Computed values

Formula  Symmetry  Theory  Remark  Energy of mixing from InAlSn4P2 and InGaSn4P2 in the P-6m2 structure [meV/atom]
ordered In0.5Al0.25Ga0.25Sn2P  P-6m2  PBEsol  doubtful: the cell and its end members may not have kept one structure  0.260